Computed values

Crystal & Space group & Case & Theory & Remark & ω_max(Γ) [cm⁻¹] \\
\hline
Ga2Na2SeTe3 & C2 & - & PBEsol & without LO-TO splitting & 235 \\
Pt2P3N & P21 & uniaxial [010] strain of -3% & PBEsol & without LO-TO splitting & 702 \\